First-principles data

DFT (r2SCAN) gives GdRaSi<sub>4</sub>N<sub>7</sub> in P6<sub>3</sub>mc, No. 186 an electron effective mass in the ab plane of 0.43 m₀ and an electron effective mass m<sub>e</sub>* along the c direction of 0.65 m₀.